Computed values

compound & space group & method & remark & result \\
\hline
Y$_{4}$Zr$_{3}$O$_{12}$ & #1 & r²SCAN & signs depend on the cell's orientation & piezoelectric strain coefficient (d21) -2.0 pC/N; piezoelectric strain coefficient (d22) 3.8 pC/N; piezoelectric strain coefficient (d23) 0.3 pC/N; piezoelectric strain coefficient (d24) -2.4 pC/N; piezoelectric strain coefficient (d25) -0.3 pC/N; piezoelectric strain coefficient (d26) -0.7 pC/N \\
calcium carbonate & #150 & r²SCAN & signs depend on the cell's orientation & piezoelectric strain coefficient (d11) 4.9 pC/N; piezoelectric strain coefficient (d14) -17.4 pC/N \\
cubic Ni$_{3}$B$_{7}$O$_{13}$I boracite & - & r2SCAN+U and HSE06 & signs depend on the cell's orientation & piezoelectric strain coefficient (d14) 36.5 pC/N \\
ordered CuAlTe$_{1.5}$S$_{0.5}$ & #5 & r2SCAN+rVV10 and r2SCAN & signs depend on the cell's orientation & piezoelectric strain coefficient (d14) -0.8 pC/N; piezoelectric strain coefficient (d16) 0.5 pC/N; piezoelectric strain coefficient (d21) -0.5 pC/N; piezoelectric strain coefficient (d22) 1.1 pC/N; piezoelectric strain coefficient (d23) 0.3 pC/N; piezoelectric strain coefficient (d25) -1.3 pC/N \\
chalcopyrite zinc tin diphosphide & #122 & r²SCAN & signs depend on the cell's orientation & piezoelectric strain coefficient (d14) -0.5 pC/N; piezoelectric strain coefficient (d36) -0.1 pC/N \\
strontium zinc oxysulfide & #36 & r²SCAN & signs depend on the cell's orientation & piezoelectric strain coefficient (d15) -13.9 pC/N; piezoelectric strain coefficient (d24) -14.2 pC/N; piezoelectric strain coefficient (d31) -0.1 pC/N; piezoelectric strain coefficient (d32) -4.2 pC/N; piezoelectric strain coefficient (d33) 1.3 pC/N \\
SrZnF$_{4}$ & #36 & r²SCAN & signs depend on the cell's orientation & piezoelectric strain coefficient (d15) 1.7 pC/N; piezoelectric strain coefficient (d24) 37.9 pC/N; piezoelectric strain coefficient (d31) 3.6 pC/N; piezoelectric strain coefficient (d32) 2.4 pC/N; piezoelectric strain coefficient (d33) -8.3 pC/N \\
Ba$_{3}$NbO$_{6}$ & #1 & r2SCAN and HSE06 & signs depend on the cell's orientation & piezoelectric strain coefficient (d21) 3.6 pC/N; piezoelectric strain coefficient (d22) -10.7 pC/N; piezoelectric strain coefficient (d23) 5.0 pC/N; piezoelectric strain coefficient (d24) -9.8 pC/N; piezoelectric strain coefficient (d25) -1.3 pC/N; piezoelectric strain coefficient (d26) -1.4 pC/N \\
GdTa$_{7}$O$_{19}$ & #188 & r2SCAN and HSE06 & signs depend on the cell's orientation & piezoelectric strain coefficient (d22) 1.6 pC/N \\
Sc$_{2}$(SeO$_{3}$)$_{3}$·3H$_{2}$O & #161 & r²SCAN & signs depend on the cell's orientation & piezoelectric strain coefficient (d15) 5.8 pC/N; piezoelectric strain coefficient (d22) -5.0 pC/N; piezoelectric strain coefficient (d31) -1.2 pC/N; piezoelectric strain coefficient (d33) 14.0 pC/N \\
KPrSiS4 & P21 & r2SCAN+rVV10 and r2SCAN & signs depend on the cell's orientation & piezoelectric strain coefficient (d14) -1.5 pC/N; piezoelectric strain coefficient (d16) -3.4 pC/N; piezoelectric strain coefficient (d21) 0.0 pC/N; piezoelectric strain coefficient (d22) 14.4 pC/N; piezoelectric strain coefficient (d23) -4.5 pC/N; piezoelectric strain coefficient (d25) -2.3 pC/N \\
Cd4TeSe3 & Pmm2 & r2SCAN+rVV10 and r2SCAN & signs depend on the cell's orientation & piezoelectric strain coefficient (d15) 8.6 pC/N; piezoelectric strain coefficient (d24) -8.7 pC/N; piezoelectric strain coefficient (d31) 4.2 pC/N; piezoelectric strain coefficient (d32) -4.1 pC/N; piezoelectric strain coefficient (d33) -0.2 pC/N \\